Calculated properties

At the ωB97M-V//r2SCAN+rVV10 level, the reaction NH2* + H* → NH3(g) (recombinative desorption) at two neighbouring top atoms (Ga-NH2 and Ga-H) on otherwise H-passivated GaN(0001) slab in which one Al replaces the nearest like top-layer atom not bonded to the reactive site (H on three top atoms in four, 1.05 nm² cell) (remark: not checked against measurements; the surface rearranged as it relaxed) shows a reaction energy with products at infinite separation of 3.12 eV, a reaction energy ΔE before by-product desorption, products adsorbed of 1.17 eV and a desorption energy E_des (gaseous product) of 1.95 eV.
At the rev-vdW-DF2//r2SCAN+rVV10 level, the reaction O-H* + O-MoO2Cl* → (O)2MoO2* + HCl (later ligand exchange; following O-H* + MoO2Cl2 → O-MoO2Cl* + HCl; the grafted Mo is bonded to one O and one OH of the surface) on amorphous InGaZnO4 with a surface OH concentration of 6.9 per nm² (1.16 nm² cell) (remark: not checked against measurements; one patch of a glass that a learned potential made) shows a reaction energy with products at infinite separation of 0.82 eV, a reaction energy ΔE before by-product desorption, products adsorbed of 0.41 eV and a desorption energy E_des (gaseous product) of 0.41 eV.
According to r2SCAN on HSE06 geometries, In on Hf's site next to a vacancy of O in monoclinic HfO2 (space group P21/c) (charge -2, spin 1/2, on the O site with 3 Hf at a mean 2.08 Å, about C1 symmetry, nucleus: Hf with 7 O at 2.05 to 2.23 Å, 3.42 Å from the atom with the most spin) (remark: hardly checked against measurements for such a metal; the orbital term is left out, and may be large; the isotropic part lacks core polarization) has a Hf-177 isotropic HFCC of 20.5 MHz and a dipolar ¹⁷⁷Hf hyperfine coupling constant T (A∥ = a_iso + 2T) of -0.67 MHz.
According to LDA, tetragonal (P42/nmc) Hf0.5Zr0.5O2 with Sr on 3.12% of the cation sites and compensating vacancies on 1.56% of the O sites (clamped to the polar phase's (111) plane at -3% biaxial strain, in its own lowest orientation, one quasi-random Zr16Hf15SrO63 cell) (remark: not checked against measurements; the tetragonal cell is distorted, and is tetragonal only on average) has a mean optical dielectric constant of 5.18.
According to HISS, a self-trapped-hole peroxide center with net charge +2 in amorphous In-Ga mixed oxide ([In]:[Ga] = 3:1) (on atoms within a few Å of an O site at the top of the valence band, originally bonded to In at 2.02 Å, In at 2.05 Å, In at 2.10 Å, Fermi level at the conduction band minimum, against the perfect film) (remark: a learned potential made the glass; not checked against measurements, and a related check on crystals missed; one site in one model) has an E^f (q = +2) of 3.68 eV.
At the transition-state theory on CCSD(T)//PBE0-D3(BJ) level, the gas-phase reaction SnH3(vinyl) → SnH2 + C2H4 (remark: not checked against measurements) shows a log10 k∞ (s⁻¹) at 200 °C of -11.3, a log10 k∞ (s⁻¹) at 300 °C of -7.0 and a log10 k∞ (s⁻¹) at 400 °C of -4.0.
At the r2SCAN+rVV10 level, wurtzite-structure AlN with 33.3% of its cation sites occupied by Lu ((0001) film at -3% biaxial strain, one quasi-random Al32Lu16N48 cell, lowest unconstrained path found for polarization reversal in 48 formula units) shows an average volume per cation in the transition-state structure of 24.26 Å³, a c/a (TS) of 1.691 and a theoretical bandgap energy (at the transition state) of 3.21 eV.
According to B2GP-PLYP-D3(BJ)//ωB97X-D3(BJ), the gas-phase dissociative ionization e⁻ + CH2NMe2 → CH3N(CH)CH3 + H⁺ + 2 e⁻ (parent molecule: dimethylaminomethyl radical) (remark: not checked against measurements) has a thermochemical threshold Eth(0 K) of 16.59 eV.